Simulation summary

We ran r²SCAN on monoclinic KSbSe2(001) surface (P2/c, no. 13) (6.3 Å film) and found that its computed E_g^dir is 1.319 eV.